DFT results

- Cs6B2SO5 (Pm): HSE06 (remark: doubtful: it includes the strain energy of another functional's geometry) mixing energy relative to Cs3BO3 and Cs3BS3 in the P63/m structure 1.202 meV atom⁻¹